Simulation summary

Q: What does PET-OMat-S+D3(BJ) (machine-learned potential) give for In<sub>2</sub>Te<sub>5</sub>(I)?
A: The K<sub>0</sub> is 20 GPa.

Q: What does r2SCAN give for hexagonal Fe<sub>6</sub>SiGe<sub>2</sub> (space group P-62m)?
A: The K<sub>0</sub> is 175 GPa.

Q: What does MACE-MPA-0 (machine-learned potential) give for triclinic PdFe<sub>3</sub>CuNi<sub>2</sub> (space group P1)?
A: The K<sub>0</sub> is 164 GPa.

Task: estimate the LDA result for monoclinic Sr<sub>5</sub>CaO<sub>6</sub> (space group C2/m).
Answer: K<sub>0</sub> 110 GPa

Q: What does MACE-MPA-0 (machine-learned potential) give for monoclinic BaSr<sub>3</sub>Cu<sub>4</sub>O<sub>8</sub> (space group Cm)?
A: The K<sub>0</sub> is 83 GPa.

Task: estimate the PET-OMat-S+D3(BJ) (machine-learned potential) result for trigonal In<sub>6</sub>AsP<sub>5</sub> (space group P31m).
Answer: K<sub>0</sub> 62 GPa

Q: What does SevenNet-0 (machine-learned potential) give for monoclinic RuFeP<sub>4</sub> (space group P2/m)?
A: The K<sub>0</sub> is 164 GPa.

Q: What does PBEsol give for Zr4IrGa (space group I422)?
A: The K<sub>0</sub> is 136 GPa.

Q: What does PET-OMat-S (machine-learned potential) give for rhombohedral Ni<sub>2</sub>CuAl<sub>2</sub> (space group R3m)?
A: The K<sub>0</sub> is 134 GPa.

Q: What does HSE06 give for orthorhombic MoCo<sub>2</sub>Ni (space group Fmmm)?
A: The K<sub>0</sub> is 285 GPa.

Q: What does PBEsol give for rhombohedral B<sub>5</sub>PAs<sub>3</sub>Sb (space group R3m)?
A: The K<sub>0</sub> is 135 GPa.

Q: What does SevenNet-0 (machine-learned potential) give for NbMoCo4 (space group P-3m1)?
A: The K<sub>0</sub> is 216 GPa.

Q: What does PET-MAD-S 1.6 (machine-learned potential) give for tetragonal Ag<sub>2</sub>GaBS<sub>4</sub> (space group I-4)?
A: The K<sub>0</sub> is 73 GPa.

Q: What does SevenNet-l3i5 (machine-learned potential) give for Ni2AlSi3 (space group C2221)?
A: The K<sub>0</sub> is 143 GPa.

Q: What does PBEsol give for tetragonal HfTi<sub>2</sub>V<sub>2</sub>N<sub>5</sub> (space group I4/mmm)?
A: The K<sub>0</sub> is 298 GPa.

Task: estimate the PBEsol result for tetragonal Ni<sub>7</sub>Ge<sub>2</sub>Si (space group I4/mmm).
Answer: K<sub>0</sub> 190 GPa

Q: What does PBEsol give for monoclinic RuInO<sub>4</sub> (space group P2/c) (remark: not the ground state; doubtful)?
A: The K<sub>0</sub> is 173 GPa.

Task: estimate the PBEsol result for trigonal Ir<sub>3</sub>Rh<sub>5</sub>Co<sub>8</sub> (space group P3m1).
Answer: K<sub>0</sub> 273 GPa

Task: estimate the SevenNet-l3i5 (machine-learned potential) result for cubic Sr<sub>6</sub>AlInO<sub>2</sub> (space group Fm-3m).
Answer: K<sub>0</sub> 38 GPa

Task: estimate the MACE-MPA-0 (machine-learned potential) result for HfZrIr4 (space group F-43m).
Answer: K<sub>0</sub> 246 GPa

Q: What does PBEsol give for Pd3AuBi2Sb6 (space group R-3)?
A: The K<sub>0</sub> is 93 GPa.

Q: What does PET-OMat-S (machine-learned potential) give for cubic TiRuFeGe (space group F-43m)?
A: The K<sub>0</sub> is 216 GPa.

Task: estimate the EAM (force field) result for triclinic Co<sub>4</sub>Cu<sub>3</sub>PtNi<sub>6</sub> (space group P1).
Answer: K<sub>0</sub> 177 GPa

Task: estimate the PBEsol result for tetragonal NiAg<sub>8</sub> (space group I4/mmm).
Answer: K<sub>0</sub> 127 GPa